{"formula": "C36H34N2NiO6 (01-1)", "sg": "P-1", "case": "top layer H, then H (out of C2OH), H, CH, H, H (out of CH2), C2H (out of C3H2), C (out of CN), N (out of CN), CH (out of C3H2), CH (out of CH2), H, C, C2O (out of C2OH) and 3 H, from the bulk band edges", "xc": "r²SCAN+rVV10", "ionisation energy [eV]": 4.77}
{"formula": "B2PuRu3 (10-10)", "sg": "P6/mmm", "case": "top layer B, then 2 Ru and, on the other side, top layer PuRu, then B", "xc": "r²SCAN", "mean surface energy γ [J m⁻²]": 2.21, "half the trace of the mean surface stress tensor (tensile positive) [N/m]": 0.2}
{"formula": "BNi6Si2 (11-20)", "sg": "P-62m", "case": "top layer Ni, then 2 Ni and, on the other side, top layer 2 Ni, then Si2B", "xc": "r²SCAN", "mean surface energy γ [J m⁻²]": 2.38, "half the trace of the mean surface stress tensor (tensile positive) [N/m]": 2.6}
{"formula": "CuNi9O10 (10-3)", "sg": "P-1", "case": "top layer CuNi9O10, then CuNi9O10, from the bulk band edges", "xc": "r²SCAN+U", "E_vac − E_CBM [eV]": 3.60}